ωB97M-V//r²SCAN+rVV10 predicts that benzotriazole adsorbed on amorphous SiO2 with 4.1 F per nm² (coverage 0.69 per nm², intact) (remark: not checked against measurements; one small patch, and a learned potential made the glass; the surface is metastable, as it has a lower form) has an energy of adsorption, negative when adsorption is favorable of -0.89 eV.